{"compound": "clean InN(0001)-(2×2) surface with In adatoms", "system": "neutral Mg atom on In's site, periodic surface cell, 1.30 nm²", "method": "RPBE//r²SCAN+rVV10", "remark": "r2SCAN+rVV10 missed its lab check; its electronic state is in doubt; the polar slab has an unscreened field", "segregation energy from the fifth atomic layer to an adatom's place (negative if favourable) [eV]": 1.41, "segregation energy from the fifth atomic layer to the top atomic layer (a threefold site) (negative if favourable) [eV]": -0.48, "fifth-to-third atomic layer segregation energy ΔE_seg (negative when energetically favored) [eV]": -0.23}